Calculated properties

formula	symmetry	system	theory	result
LaScS<sub>3</sub>	Pnma	ε<sub>biax</sub> = -0.75% in the (010) plane	PBEsol	volume 21.8 Å³/atom
spinel copper cobalt sulfide	-	at 1.5 gigapascals	SCAN	average DOS within approximately ±0.4 eV of the Fermi level 0.404 states/eV per atom